Calculated properties

Task: estimate the r2SCAN+rVV10 result for monoclinic (P21/c) Hf0.5Zr0.5O2 with Fe on 6.25% of the cation sites and compensating vacancies on 1.56% of the O sites (stress-free, one quasi-random Hf15Zr15Fe2O63 cell).
Answer: mean Z* of Fe 3.64 e, mean Z* of Hf 5.17 e, mean Z* of Zr 5.26 e and mean Z* of O -2.60 e

Q: What does r2SCAN+rVV10 give for tetragonal (P42/nmc) HfO2 with Fe on 6.25% of the cation sites and compensating vacancies on 1.56% of the O sites (stress-free, one quasi-random Hf30Fe2O63 cell) (remark: the tetragonal cell is distorted, and is tetragonal only on average)?
A: The mean Z* of Fe is 3.41 e, the mean Z* of Hf is 5.21 e and the mean Z* of O is -2.59 e.